Calculated properties

- nickel gallate (NiGa₂O₄) in I4₁/amd, point defect Ti(Ga), 1/8 substitution: DFT (PBEsol) substitutional energy -3.0 eV
- PtPS in P2₁3, point defect Cl(S), 1/16 substitution: DFT (r2SCAN) substitutional energy 1.0 eV
- Ba₂AuInO₄ in P4/mmm, point defect Cd(In), 1/4 substitution: DFT (PBEsol) substitutional energy 2.4 eV
- CaY₂Se₄ in Imma, point defect Bi(Se) (4-fold site), 1/32 substitution: PET-OMat-S (machine-learned potential) substitutional energy 3.4 eV
- Ta₂WSe₄Te₂ in P3m1, point defect As(Se) (site 2 of 4), 1/16 substitution: PET-MAD-S 1.6 (machine-learned potential) (remark: doubtful: it includes the strain energy of another functional's geometry) substitutional energy 1.4 eV
- A15 V3Au in Pm-3n, Ta substituting for Au, 1 in 8: DFT (r2SCAN) substitutional energy -0.1 eV
- NiAs-type niobium monosulfide, point defect N(S), 1/18 substitution: DFT (r2SCAN) substitutional energy 0.9 eV
- Sr₃Pt₄Al₄ in I4̄2m, point defect Zn(Al), 1/12 substitution: DFT (PBEsol) substitutional energy 0.6 eV
- ordered Mg₀.₂₅Cd₀.₅Hg₀.₂₅S in I4̄2m, point defect Br(S), 1/16 substitution: DFT (r2SCAN) substitutional energy 0.7 eV
- AsSe₂ in C2/m, point defect Sb(Se) (site 3 of 4), 1/24 substitution: r2SCAN+D3(BJ) substitutional energy 0.6 eV
- Au₅Ag in P6̄m2, point defect Zn(Ag), 1/4 substitution: DFT (r2SCAN) (remark: doubtful) substitutional energy -0.2 eV
- Y6NiSb2 in P-62m, Ta substituting for Y (11-fold site), 1 in 18: MACE-MPA-0 (machine-learned potential) substitutional energy 2.2 eV